First-principles data

Fe2Pt [I41/amd] was studied in r²SCAN, where its electric field gradient (EFG) Vzz at platinum nuclei equals -1.07 ×10²¹ V/m² and its Pt quadrupolar asymmetry parameter ηQ equals 0.54.
Au3PtSc4 [Pmmm, #47] was studied in r²SCAN, where its electric field gradient (EFG) Vzz at platinum nuclei equals -3.25 ×10²¹ V/m² and its Pt quadrupolar asymmetry parameter ηQ equals 0.54.
Within r²SCAN, PtIr2V3 [P4/mmm, #123] is found to have an electric field gradient (EFG) Vzz at iridium nuclei of 12.3 ×10²¹ V/m², an Ir quadrupolar asymmetry parameter ηQ of 0.00, an Ir NQCC (absolute value) of 243 MHz, a highest-frequency Ir NQR line of 122 MHz, an electric field gradient (EFG) Vzz at platinum nuclei of 2.46 ×10²¹ V/m² and a Pt quadrupolar asymmetry parameter ηQ of 0.00.
Within r²SCAN, Al4Pd3Ir [P4/mmm, #123] is found to have an electric field gradient (EFG) Vzz at iridium nuclei of 1.74 ×10²¹ V/m², an Ir quadrupolar asymmetry parameter ηQ of 0.00, an Ir NQCC (absolute value) of 34.4 MHz and a highest-frequency Ir NQR line of 17.2 MHz.
Within r²SCAN, YAgHg2F8 [I422] is found to have an electric field gradient (EFG) Vzz at mercury nuclei of 18.2 ×10²¹ V/m² and a Hg quadrupolar asymmetry parameter ηQ of 0.54.
Within r2SCAN+rVV10, La4N [Pm-3m, #221] is found to have an electric field gradient (EFG) Vzz at nitrogen nuclei of 0.27 ×10²¹ V/m², a N quadrupolar asymmetry parameter ηQ of 0.00, a N NQCC (absolute value) of 0.132 MHz and a highest-frequency N NQR line of 0.099 MHz.
Within r²SCAN, NbCoIr [P63/mmc] is found to have an electric field gradient (EFG) Vzz at iridium nuclei of -13.4 ×10²¹ V/m², an Ir quadrupolar asymmetry parameter ηQ of 0.00, an Ir NQCC (absolute value) of 264 MHz and a highest-frequency Ir NQR line of 132 MHz.
UAu2CsI8 [C2/m, #12] was studied in r2SCAN+rVV10, where its electric field gradient (EFG) Vzz at gold nuclei equals -34.0 ×10²¹ V/m² and its Au quadrupolar asymmetry parameter ηQ equals 0.13.
AuCuF5 [P-1, #2] was studied in r²SCAN, where its electric field gradient (EFG) Vzz at gold nuclei equals -20.1 ×10²¹ V/m² and its Au quadrupolar asymmetry parameter ηQ equals 0.03.
Au2Ni3Nb [Cmmm, #65] was studied in r²SCAN, where its electric field gradient (EFG) Vzz at gold nuclei equals -3.22 ×10²¹ V/m² and its Au quadrupolar asymmetry parameter ηQ equals 0.10.
Zn3Pt2La2 [C2/m, #12] was studied in r²SCAN, where its electric field gradient (EFG) Vzz at platinum nuclei equals 27.4 ×10²¹ V/m² and its Pt quadrupolar asymmetry parameter ηQ equals 0.44.
Bi3Ir [Im-3, #204] was studied in r2SCAN+rVV10, where its electric field gradient (EFG) Vzz at iridium nuclei equals -0.46 ×10²¹ V/m², its Ir quadrupolar asymmetry parameter ηQ equals 0.00, its Ir NQCC (absolute value) equals 9.14 MHz and its highest-frequency Ir NQR line equals 4.57 MHz.